Relaxed structures from a DFT study of a Si vacancy near the interface of SiO2 on 4H-SiC(1-100)

They can include metastable forms and reference structures, such as a clean host or a free molecule. Learned potentials proposed many of the starting structures, and made any amorphous part.

A periodic cell (C80H4O69Si111, charge +2), relaxed in HSE06:
264
Lattice="12.3112 0 0 0 10.0772 0 -0.1149 0.7693 25.09" pbc="T T T"
Si 7.601 5.175 0.194
Si 4.507 5.298 0.177
C 7.742 7.086 0.224
C 4.592 7.205 0.169
H 3.071 10.054 0.212
Si 1.449 5.319 0.311
C 1.478 7.207 0.256
Si 10.715 5.152 0.37
C 10.719 7.046 0.387
Si 2.958 2.838 1.135
C 6.051 4.589 1.075
Si 3.053 7.782 1.136
Si 6.139 7.768 1.082
Si 12.252 2.664 1.152
C 9.117 4.546 1.165
C 12.277 4.55 1.184
C 3.006 4.707 1.194
Si 9.194 7.757 1.222
Si 12.264 7.772 1.192
C 3.045 9.664 1.239
C 6.128 9.669 1.237
C 9.162 9.657 1.219
C 12.213 9.652 1.203
Si 6.037 2.738 1.271
Si 9.141 2.708 1.292
Si 1.475 0.207 2.039
C 1.493 2.103 2.025
Si 4.567 0.246 2.106
Si 7.645 0.182 2.128
Si 10.707 0.188 2.111
C 10.717 2.085 2.092
C 7.566 2.078 2.18
C 4.48 2.223 2.273
Si 6.075 5.154 2.884
Si 9.164 5.199 2.936
Si 12.259 5.22 2.949
Si 2.995 5.261 2.938
C 3.071 7.147 2.938
C 6.133 7.074 2.887
C 9.202 7.098 2.974
C 12.288 7.117 2.954
C 4.162 2.885 3.594
Si 1.489 2.745 3.775
Si 10.757 2.708 3.841
C 4.518 4.357 3.789
C 1.491 4.615 3.843
C 7.607 4.559 3.843
C 10.717 4.591 3.829
Si 4.62 7.74 3.804
Si 7.665 7.698 3.837
Si 1.517 7.76 3.837
C 1.525 9.66 3.82
Si 7.685 2.682 3.928
Si 10.752 7.729 3.854
C 7.693 9.614 3.877
C 10.752 9.619 3.864
C 4.636 9.671 3.851
C 3.214 2.202 4.545
Si -0.012 0.181 4.73
Si 3.082 0.227 4.671
C 0.003 2.081 4.71
Si 9.241 0.162 4.765
C 9.234 2.059 4.755
Si 6.18 10.169 4.757
Si 1.501 5.237 5.624
Si 4.572 5.156 5.573
Si 7.678 5.218 5.607
Si 10.747 5.224 5.609
C 1.521 7.127 5.607
C 4.614 7.075 5.556
C 7.687 7.101 5.605
C 10.761 7.111 5.618
Si 3.092 2.739 6.417
C 6.132 4.552 6.43
C 3.071 9.652 6.446
Si -0.004 2.709 6.485
Si 6.214 2.682 6.48
Si 9.261 2.7 6.521
C 3.052 4.603 6.493
C 9.22 4.584 6.489
C 12.279 4.595 6.497
Si -0.019 7.741 6.514
Si 3.072 7.737 6.471
Si 6.15 7.703 6.478
Si 9.232 7.729 6.51
C -0.008 9.629 6.494
C 6.159 9.619 6.503
C 9.241 9.615 6.517
C 4.638 2.063 7.245
C 1.554 2.078 7.299
C 7.716 2.053 7.357
C 10.794 2.08 7.399
Si 4.603 10.247 7.352
Si 7.714 10.238 7.398
Si 1.531 10.26 7.366
Si 10.782 10.257 7.41
Si 6.136 5.203 8.235
C 6.161 7.098 8.234
Si -0.035 5.224 8.288
Si 3.065 5.227 8.284
Si 9.23 5.221 8.274
C -0.022 7.115 8.285
C 3.079 7.122 8.252
C 9.231 7.109 8.272
Si 1.523 2.695 9.1
Si 4.626 2.701 9.053
Si 7.692 2.701 9.136
C 1.508 4.584 9.135
C 4.622 4.585 9.143
C 7.672 4.583 9.083
Si 4.638 7.723 9.138
C 1.524 9.629 9.137
C 4.617 9.609 9.104
C 7.704 9.618 9.147
Si 10.784 2.708 9.191
C 10.746 4.597 9.209
Si 1.53 7.742 9.151
Si 7.697 7.732 9.158
Si 10.75 7.74 9.195
C 10.781 9.629 9.175
C 3.088 2.039 9.87
C 6.13 2.06 9.931
C 9.225 2.07 10.011
Si 3.082 10.219 10
Si 6.149 10.254 9.988
C 0.023 2.091 10.081
Si 0.003 10.264 10.084
Si 9.243 10.263 10.053
Si 7.663 5.226 10.841
Si 1.498 5.229 10.913
C 1.536 7.12 10.916
C 4.684 7.105 10.911
C 7.697 7.123 10.928
Si 4.665 5.212 10.973
Si 10.735 5.251 11.024
C 10.727 7.143 10.99
Si 3.063 2.693 11.585
Si 6.084 2.668 11.698
C 3.052 4.58 11.718
C 6.156 9.671 11.743
Si 9.233 2.678 11.79
C 6.222 4.539 11.832
C 9.135 4.556 11.772
Si 3.128 7.689 11.762
Si -0.011 7.755 11.806
Si 6.192 7.798 11.825
C 3.096 9.561 11.772
C 9.242 9.689 11.831
Si 0.016 2.747 11.91
C -0.026 4.641 11.917
Si 9.19 7.813 11.876
C 0.003 9.619 11.871
C 1.64 2.041 12.624
C 4.534 2.083 12.564
C 7.622 2.114 12.614
Si 4.611 10.273 12.637
C 10.764 2.08 12.693
Si 1.592 10.212 12.681
Si 7.667 10.326 12.66
Si 10.785 10.286 12.79
O 8.703 4.938 13.118
O 3.303 6.914 13.205
O -0.055 7.091 13.297
Si 3.006 5.326 13.433
O 6.397 7.5 13.444
Si 7.164 4.441 13.51
O 8.977 7.56 13.497
Si 0.096 5.498 13.618
H 10.705 2.475 13.717
O 7.321 2.826 13.846
O 2.144 2.525 13.897
H 4.65 9.821 14.04
Si 3.781 2.771 14.106
O 1.583 5.238 14.171
O 1.757 9.7 14.201
O 7.618 9.722 14.168
O 4.023 4.394 14.291
Si 7.664 8.096 14.331
O 10.838 9.829 14.355
O 6.635 5.116 14.834
O 11.405 5.083 14.805
O 4.207 2.08 15.47
O 2.801 7.732 15.742
Si 1.777 8.995 15.659
O 7.658 7.83 15.918
O 0.247 8.532 15.944
Si 11.197 9.417 15.892
Si 11.355 4.681 16.377
Si 6.118 5.157 16.367
O 11.034 3.098 16.456
O 5.082 6.401 16.453
O 9.958 8.686 16.593
O 2.304 10.098 16.73
O 11.523 0.622 16.793
Si 3.995 7.517 16.834
Si 4.217 2.83 16.91
O 5.503 3.779 16.939
O 2.971 3.841 17.101
O 0.474 4.924 17.133
O 10.151 5.452 17.106
O 4.636 9.013 17.088
O 7.45 5.265 17.219
Si 8.51 8.361 17.234
Si 11.705 2.035 17.473
O 0.941 2.421 17.724
Si 3.607 10.144 17.705
Si 1.548 3.918 17.839
O 4.208 1.558 17.912
Si 8.806 5.538 17.999
O 7.78 9.645 17.96
O 3.265 7.103 18.225
O 8.673 7.145 18.326
O 11.035 2.137 18.932
O 8.863 4.384 19.155
O 3.193 9.602 19.176
O 1.814 4.328 19.38
Si 7.998 10.221 19.493
Si 3.321 8.028 19.553
O 9.564 9.799 19.648
O 7.872 1.802 19.785
O 4.781 7.781 20.192
Si 8.541 3.266 20.31
O 11.667 8.174 20.388
Si 11.264 2.176 20.531
O 2.059 7.648 20.463
O 6.986 9.334 20.464
Si 10.647 9.395 20.764
Si 1.197 4.341 20.866
O 0.183 3.096 21.024
O 11.504 0.663 21.074
O 9.889 2.815 21.091
O 0.402 5.747 21.067
Si 0.599 7.356 21.07
Si 6.087 8.1 21.072
O 6.907 6.709 21.283
O 7.771 4.2 21.445
O 2.42 4.136 21.963
O 9.657 9.001 21.98
Si 7.773 5.66 22.17
O 9.205 6.443 22.403
O 5.488 8.415 22.545
O 0.619 7.885 22.595
Si 9.35 7.913 23.09
O 2.912 8.998 23.151
Si 2.731 4.512 23.493
Si 1.378 8.809 23.645
Si 4.453 8.959 23.62
O 7.281 5.474 23.734
O 0.718 10.31 23.7
O 4.074 5.428 23.775
O 4.904 10.526 23.818
O 7.565 0.949 23.935
O 10.432 0.903 23.938
O 1.444 5.41 23.931
O 7.989 8.277 23.96
H 10.639 5.492 24.055
O 10.626 8.13 24.08
Si 11.938 1.049 24.569
Si 6.101 1.138 24.636
Si 9.009 1.221 24.645
O 2.872 3.278 24.609
O 12.181 2.666 24.777
O 5.803 2.722 24.928
O 8.981 2.836 24.895

A periodic cell (C80H4O69Si111, charge +1, net moment 1 μB), relaxed in HSE06:
264
Lattice="12.3112 0 0 0 10.0772 0 -0.1149 0.7693 25.09" pbc="T T T"
Si 7.597 5.169 0.209
Si 4.502 5.293 0.191
C 7.742 7.08 0.228
C 4.593 7.206 0.174
H 3.07 10.068 0.217
Si 1.455 5.318 0.321
C 1.478 7.21 0.26
Si 10.716 5.151 0.379
C 10.721 7.045 0.392
Si 2.984 2.825 1.149
C 6.05 4.584 1.083
Si 3.052 7.79 1.145
Si 6.141 7.768 1.088
Si 12.261 2.665 1.164
C 9.118 4.543 1.169
C 12.275 4.551 1.186
C 3.003 4.709 1.195
Si 9.194 7.755 1.227
Si 12.265 7.774 1.198
C 3.049 9.667 1.24
C 6.135 9.664 1.235
C 9.166 9.654 1.224
C 12.216 9.652 1.211
Si 6.026 2.723 1.273
Si 9.141 2.705 1.301
Si 1.483 0.216 2.048
C 1.492 2.106 2.031
Si 7.645 0.181 2.131
Si 10.71 0.189 2.117
Si 4.574 0.267 2.102
C 10.717 2.084 2.096
C 7.569 2.077 2.185
C 4.471 2.213 2.221
Si 6.062 5.156 2.902
Si 9.163 5.196 2.942
C 6.134 7.08 2.89
C 3.064 7.16 2.937
Si 12.267 5.217 2.953
Si 3.017 5.26 2.95
C 9.201 7.096 2.978
C 12.287 7.117 2.957
C 4.173 2.886 3.592
Si 1.508 2.736 3.794
Si 10.755 2.706 3.847
C 4.509 4.412 3.781
C 1.49 4.617 3.843
C 7.61 4.556 3.846
C 10.718 4.591 3.83
Si 7.661 7.7 3.838
Si 1.52 7.767 3.836
Si 4.615 7.752 3.802
C 1.524 9.663 3.829
Si 7.678 2.679 3.932
Si 10.753 7.727 3.854
C 7.692 9.614 3.882
C 10.751 9.617 3.869
C 4.636 9.683 3.853
C 3.163 2.191 4.559
Si -0.012 0.188 4.729
Si 3.083 0.248 4.68
C -0.013 2.084 4.712
Si 9.239 0.163 4.764
C 9.228 2.058 4.758
Si 6.178 10.188 4.759
Si 1.509 5.232 5.615
Si 4.581 5.156 5.55
Si 7.678 5.213 5.606
Si 10.751 5.221 5.607
C 1.523 7.124 5.609
C 4.616 7.079 5.558
C 7.688 7.099 5.608
C 10.763 7.108 5.62
Si 3.094 2.723 6.397
C 6.136 4.545 6.432
Si -0.003 2.705 6.479
Si 6.215 2.667 6.456
Si 9.261 2.696 6.52
C -0.029 4.593 6.499
C 3.06 4.596 6.488
C 9.223 4.582 6.492
Si -0.015 7.739 6.51
Si 3.075 7.735 6.468
Si 6.149 7.703 6.474
Si 9.232 7.726 6.507
C -0.008 9.626 6.497
C 3.072 9.643 6.453
C 6.161 9.616 6.506
C 9.242 9.612 6.52
C 4.642 2.06 7.249
C 1.553 2.074 7.303
Si 4.603 10.244 7.349
C 7.717 2.05 7.36
C 10.793 2.077 7.403
Si 7.714 10.237 7.395
Si 1.533 10.257 7.363
Si 10.783 10.255 7.407
Si 6.138 5.195 8.226
C 6.163 7.092 8.235
Si -0.032 5.22 8.282
Si 3.069 5.219 8.271
Si 9.232 5.217 8.271
C -0.02 7.111 8.287
C 3.081 7.115 8.254
C 9.232 7.106 8.274
Si 4.63 2.696 9.043
Si 1.525 2.69 9.092
Si 7.693 2.696 9.13
C 1.511 4.58 9.134
C 4.625 4.58 9.144
C 7.674 4.579 9.085
Si 1.532 7.737 9.146
Si 4.639 7.718 9.134
C 1.525 9.624 9.139
C 4.62 9.604 9.106
C 7.706 9.614 9.149
Si 10.785 2.704 9.188
C 10.749 4.594 9.211
Si 7.697 7.728 9.154
Si 10.752 7.737 9.191
C 10.781 9.626 9.176
C 3.09 2.035 9.87
C 6.132 2.057 9.933
C 9.225 2.067 10.013
Si 3.083 10.215 9.995
Si 6.15 10.251 9.985
Si 9.244 10.26 10.05
C 0.024 2.087 10.083
Si 0.004 10.26 10.08
Si 7.665 5.223 10.837
Si 1.5 5.224 10.906
C 1.537 7.116 10.917
C 4.686 7.101 10.912
C 7.699 7.12 10.929
Si 4.667 5.207 10.965
Si 10.736 5.247 11.019
C 10.728 7.14 10.991
Si 3.064 2.689 11.579
Si 6.086 2.665 11.693
C 3.054 4.576 11.718
C 6.158 9.668 11.744
Si 9.233 2.676 11.787
C 6.223 4.536 11.833
C 9.136 4.554 11.773
Si 3.13 7.685 11.758
Si -0.01 7.751 11.803
Si 6.193 7.795 11.822
C 3.097 9.558 11.772
C 9.243 9.686 11.831
Si 0.017 2.743 11.904
C -0.025 4.638 11.916
Si 9.191 7.81 11.873
C 0.004 9.615 11.872
C 1.642 2.039 12.622
C 4.535 2.08 12.563
C 7.623 2.112 12.615
Si 4.612 10.27 12.633
C 10.765 2.078 12.693
Si 1.593 10.21 12.676
Si 7.667 10.324 12.658
Si 10.786 10.284 12.786
O 8.703 4.935 13.12
O 3.302 6.911 13.206
O -0.053 7.088 13.298
Si 3.006 5.322 13.428
O 6.398 7.5 13.446
Si 7.164 4.437 13.504
O 8.979 7.56 13.498
Si 0.099 5.495 13.612
H 10.708 2.472 13.717
O 7.323 2.825 13.849
O 2.145 2.52 13.897
H 4.648 9.82 14.038
Si 3.782 2.769 14.101
O 1.584 5.234 14.17
O 1.756 9.704 14.201
O 7.62 9.722 14.169
O 4.022 4.392 14.292
Si 7.666 8.097 14.327
O 10.838 9.831 14.357
O 6.637 5.113 14.832
O 11.409 5.082 14.805
O 4.204 2.082 15.47
O 2.802 7.736 15.741
Si 1.778 8.999 15.656
O 7.662 7.832 15.918
O 0.249 8.535 15.947
Si 11.198 9.42 15.891
Si 11.356 4.682 16.375
Si 6.117 5.159 16.362
O 11.035 3.099 16.458
O 5.083 6.404 16.45
O 9.961 8.689 16.597
O 2.305 10.101 16.729
O 11.525 0.625 16.794
Si 3.996 7.521 16.832
Si 4.213 2.833 16.907
O 5.5 3.782 16.937
O 2.969 3.843 17.105
O 0.471 4.925 17.137
O 10.147 5.45 17.101
O 4.638 9.016 17.086
O 7.447 5.267 17.218
Si 8.512 8.363 17.234
Si 11.706 2.037 17.477
O 0.941 2.424 17.728
Si 3.608 10.146 17.704
Si 1.546 3.921 17.846
O 4.208 1.561 17.911
Si 8.804 5.537 17.998
O 7.782 9.644 17.964
O 3.267 7.107 18.223
O 8.675 7.144 18.324
O 11.035 2.139 18.934
O 8.86 4.381 19.151
O 3.195 9.604 19.174
O 1.812 4.335 19.384
Si 7.999 10.219 19.501
Si 3.324 8.03 19.554
O 9.565 9.801 19.653
O 7.87 1.802 19.787
O 4.788 7.784 20.181
Si 8.537 3.268 20.315
O 11.672 8.183 20.384
Si 11.264 2.181 20.535
O 2.06 7.649 20.459
O 6.986 9.332 20.467
Si 10.649 9.398 20.773
Si 1.197 4.352 20.875
O 0.18 3.106 21.02
O 11.504 0.669 21.074
O 9.888 2.819 21.09
O 0.396 5.758 21.061
Si 0.601 7.366 21.076
Si 6.084 8.097 21.081
O 6.903 6.706 21.284
O 7.768 4.205 21.443
O 2.416 4.155 21.965
O 9.659 8.997 21.982
Si 7.772 5.663 22.18
O 9.207 6.445 22.39
O 5.475 8.408 22.544
O 0.621 7.902 22.592
Si 9.35 7.91 23.097
O 2.913 9.003 23.154
Si 2.722 4.523 23.506
Si 4.452 8.958 23.635
O 7.29 5.473 23.739
Si 1.381 8.814 23.659
O 0.718 10.316 23.703
O 4.071 5.434 23.777
O 4.92 10.522 23.811
O 7.579 0.937 23.931
O 10.436 0.901 23.941
O 1.437 5.435 23.925
O 7.985 8.263 23.957
H 10.632 5.499 24.06
O 10.626 8.127 24.082
Si 6.114 1.135 24.638
Si 11.94 1.052 24.582
O 2.844 3.287 24.6
Si 9.014 1.217 24.654
O 12.174 2.67 24.782
O 5.836 2.721 24.911
O 8.983 2.832 24.901

A periodic cell (C80H4O69Si111, net moment 2 μB), relaxed in HSE06:
264
Lattice="12.3112 0 0 0 10.0772 0 -0.1149 0.7693 25.09" pbc="T T T"
Si 7.593 5.165 0.225
Si 4.501 5.286 0.202
C 7.737 7.078 0.236
C 4.588 7.202 0.179
H 3.057 10.058 0.217
Si 1.448 5.312 0.329
C 1.469 7.205 0.263
Si 10.704 5.147 0.39
C 10.712 7.043 0.397
C 6.046 4.579 1.091
Si 6.137 7.768 1.102
Si 12.246 2.661 1.173
Si 2.978 2.813 1.153
C 9.112 4.54 1.181
C 12.268 4.548 1.19
C 2.998 4.698 1.195
Si 3.045 7.782 1.155
Si 9.188 7.76 1.238
Si 12.256 7.77 1.207
C 12.204 9.649 1.216
C 3.038 9.66 1.24
C 6.129 9.662 1.247
C 9.151 9.659 1.24
Si 6.025 2.715 1.305
Si 9.107 2.702 1.352
C 1.481 2.1 2.031
Si 1.474 0.21 2.052
Si 10.698 0.189 2.129
Si 4.564 0.253 2.116
C 10.706 2.083 2.107
Si 7.63 0.19 2.17
C 4.46 2.203 2.224
C 7.541 2.087 2.259
Si 6.073 5.16 2.913
C 3.055 7.139 2.936
C 6.13 7.077 2.893
Si 3.017 5.246 2.955
Si 9.162 5.207 2.951
Si 12.264 5.212 2.961
C 9.21 7.097 2.977
C 12.284 7.112 2.961
C 4.172 2.875 3.597
Si 1.504 2.727 3.797
C 4.514 4.403 3.786
C 1.489 4.608 3.844
C 7.629 4.6 3.841
C 10.718 4.588 3.835
Si 4.606 7.742 3.801
Si 7.665 7.7 3.842
Si 1.519 7.76 3.836
C 4.61 9.633 3.844
C 1.516 9.656 3.83
Si 10.738 2.701 3.859
Si 10.75 7.73 3.857
C 7.691 9.581 3.889
C 10.745 9.616 3.877
Si 7.601 2.721 4.056
C 3.157 2.182 4.554
Si -0.018 0.185 4.73
Si 3.085 0.234 4.674
C -0.017 2.081 4.713
Si 9.22 0.165 4.764
C 9.223 2.058 4.764
Si 6.154 10.185 4.756
Si 1.514 5.227 5.615
Si 4.593 5.159 5.559
Si 7.677 5.23 5.607
Si 10.75 5.219 5.609
C 1.526 7.121 5.61
C 4.616 7.075 5.559
C 7.696 7.106 5.615
C 10.765 7.107 5.623
Si 6.282 2.699 6.32
Si 3.115 2.716 6.388
Si 0.003 2.703 6.477
Si 9.262 2.688 6.518
C -0.025 4.591 6.499
C 3.065 4.592 6.486
C 6.14 4.583 6.452
C 9.225 4.58 6.493
Si -0.012 7.738 6.507
Si 3.082 7.735 6.464
Si 6.152 7.7 6.481
Si 9.232 7.732 6.506
C -0.006 9.625 6.498
C 3.076 9.642 6.452
C 6.161 9.578 6.515
C 9.243 9.614 6.522
C 4.685 2.07 7.2
C 1.564 2.073 7.298
Si 4.623 10.253 7.328
C 7.719 2.049 7.35
C 10.803 2.078 7.405
Si 7.704 10.238 7.381
Si 1.541 10.257 7.356
Si 10.783 10.257 7.402
Si 6.143 5.202 8.221
C 6.169 7.09 8.248
Si -0.028 5.219 8.278
Si 3.078 5.217 8.264
Si 9.235 5.216 8.266
C -0.016 7.111 8.287
C 3.086 7.115 8.254
C 9.237 7.107 8.276
Si 4.652 2.694 9
Si 1.535 2.689 9.081
Si 7.695 2.693 9.105
C 1.516 4.58 9.131
C 4.632 4.578 9.14
C 7.68 4.579 9.084
Si 1.539 7.737 9.14
Si 4.647 7.724 9.127
C 1.53 9.624 9.137
C 4.624 9.611 9.098
C 7.711 9.615 9.147
Si 10.79 2.704 9.183
C 10.754 4.595 9.21
Si 7.699 7.731 9.15
Si 10.755 7.738 9.186
C 10.786 9.626 9.175
C 3.106 2.038 9.851
C 6.139 2.057 9.923
C 9.229 2.068 10.007
Si 3.092 10.218 9.982
Si 6.155 10.253 9.973
Si 9.246 10.262 10.041
C 0.033 2.088 10.079
Si 0.01 10.261 10.072
Si 7.672 5.222 10.828
Si 1.506 5.225 10.898
C 1.542 7.116 10.915
C 4.69 7.103 10.91
C 7.705 7.12 10.931
Si 4.673 5.207 10.952
Si 10.74 5.247 11.013
C 10.734 7.14 10.991
Si 3.075 2.689 11.559
Si 6.093 2.666 11.676
C 3.06 4.576 11.713
C 6.163 9.669 11.739
Si 9.237 2.677 11.776
C 6.228 4.538 11.828
C 9.142 4.555 11.771
Si 3.135 7.685 11.752
Si -0.004 7.751 11.798
Si 6.198 7.795 11.816
C 3.102 9.559 11.767
C 9.248 9.687 11.829
Si 0.024 2.742 11.893
C -0.019 4.638 11.913
Si 9.196 7.81 11.868
C 0.009 9.615 11.869
C 1.651 2.041 12.608
C 4.543 2.083 12.553
C 7.627 2.114 12.608
Si 4.617 10.272 12.623
Si 7.671 10.326 12.648
C 10.771 2.08 12.685
Si 1.6 10.213 12.663
Si 10.79 10.286 12.777
O 8.71 4.934 13.121
O 3.302 6.912 13.204
O -0.045 7.089 13.297
Si 3.01 5.322 13.418
O 6.401 7.505 13.446
Si 7.168 4.437 13.493
O 8.986 7.564 13.499
Si 0.107 5.494 13.604
H 10.713 2.475 13.708
O 7.327 2.825 13.844
O 2.152 2.519 13.886
H 4.652 9.828 14.03
Si 3.788 2.772 14.085
O 1.591 5.233 14.169
O 1.756 9.712 14.196
O 7.625 9.728 14.165
O 4.025 4.394 14.289
Si 7.67 8.103 14.32
O 10.841 9.839 14.354
O 6.642 5.112 14.827
O 11.418 5.086 14.804
O 4.203 2.088 15.461
Si 1.779 9.005 15.646
O 2.802 7.741 15.738
O 7.665 7.841 15.915
O 0.251 8.541 15.946
Si 11.2 9.427 15.884
Si 11.359 4.686 16.371
Si 6.119 5.162 16.351
O 5.084 6.408 16.444
O 11.039 3.102 16.458
O 9.965 8.698 16.599
O 2.307 10.105 16.723
O 11.529 0.629 16.794
Si 3.998 7.526 16.825
Si 4.212 2.839 16.895
O 5.498 3.788 16.933
O 2.968 3.847 17.104
O 0.47 4.928 17.143
O 10.147 5.45 17.098
O 4.64 9.021 17.078
O 7.444 5.274 17.216
Si 8.514 8.369 17.23
Si 11.707 2.04 17.477
O 0.943 2.427 17.732
Si 3.61 10.151 17.695
Si 1.548 3.925 17.849
O 4.209 1.567 17.901
Si 8.803 5.54 17.994
O 7.784 9.647 17.967
O 3.27 7.113 18.217
O 8.678 7.148 18.319
O 11.034 2.141 18.933
O 8.857 4.383 19.146
O 3.199 9.61 19.166
O 1.817 4.337 19.386
Si 7.998 10.221 19.506
Si 3.326 8.036 19.55
O 9.564 9.805 19.659
O 7.869 1.806 19.788
O 4.789 7.789 20.175
Si 8.534 3.276 20.316
O 2.058 7.658 20.449
O 11.672 8.191 20.385
Si 11.263 2.187 20.535
O 6.983 9.335 20.469
Si 10.646 9.402 20.782
Si 1.201 4.359 20.879
O 0.179 3.113 21.014
O 11.501 0.676 21.075
O 9.887 2.829 21.086
O 0.399 5.765 21.053
Si 0.603 7.374 21.078
Si 6.078 8.102 21.09
O 6.894 6.71 21.291
O 7.764 4.214 21.439
O 2.415 4.16 21.968
O 9.658 8.999 21.987
Si 7.769 5.67 22.191
O 9.204 6.453 22.38
O 5.457 8.418 22.542
O 0.625 7.907 22.59
Si 9.347 7.911 23.106
O 2.905 9.015 23.163
Si 2.719 4.523 23.517
O 7.293 5.477 23.744
Si 1.373 8.817 23.672
Si 4.444 8.963 23.651
O 0.694 10.312 23.705
O 4.069 5.432 23.78
O 4.917 10.526 23.822
O 7.57 0.933 23.939
O 1.433 5.435 23.925
O 10.415 0.915 23.952
O 7.98 8.255 23.958
H 10.622 5.501 24.068
O 10.626 8.125 24.084
Si 11.922 1.051 24.594
O 2.836 3.28 24.598
Si 6.11 1.135 24.66
Si 8.996 1.223 24.681
O 12.162 2.668 24.786
O 5.842 2.722 24.932
O 8.941 2.833 24.944
